Simulation summary

crystal	symmetry	case	method	density-of-states mass of the holes in HSE06 without spin-orbit coupling [mₑ]
PbSr3O4	R3m	carriers: holes	HSE06 without spin-orbit coupling, at 300 K	0.34